Calculated properties

DFT-r2SCAN predicts that SrGe4O9 in P321 has a maximum thickness-shear electromechanical coupling coefficient k² of 0.1 %, a largest effective transverse piezoelectric coefficient of a clamped film of 0.10 C/m² and a maximum thin-film energy harvesting figure of merit of 0.1 GPa.

r²SCAN+U predicts that the nickel aluminum chromium oxide NiAlCrO4 in P41, No. 76 has an rms thermal displacement of O atoms parallel to c at 298 K of 0.065 Å and a u_rms of O perpendicular to c at 298 K of 0.066 Å.

r²SCAN + SOC predicts that holes in MgAl2Te4 in I-4 has a Seebeck coefficient (1e+18 cm⁻³ doping, 300 K) of 551 μV/K, a Seebeck coefficient (1e+19 cm⁻³ doping, 300 K) of 354 μV/K, a Seebeck coefficient (1e+20 cm⁻³ doping, 300 K) of 170 μV/K and a Seebeck coefficient (1e+21 cm⁻³ doping, 300 K) of 55 μV/K.

DFT-r2SCAN gives the palladium platinum sulfide PdPtS2 in Pmmm, No. 47 a calculated energy band gap of 0.20 eV.